We ran r2SCAN+rVV10 on a free-standing (001) film of 6 cation layers cut from monoclinic (P21/c) ZrO2 (2×1 cell, bare, doped with 1 Hf for Zr per 54 Å² cell, dopants in the outermost cation layer) (remark: not checked against measurements) and found that its average effective coordination number (ECN) of hafnium atoms is 5.0, its ⟨d_bond⟩ of Hf is 2.043 Å, its average Bader charge of Hf is 2.57 e and its mean change of the bond vectors well away from the dopants is 0.00 Å.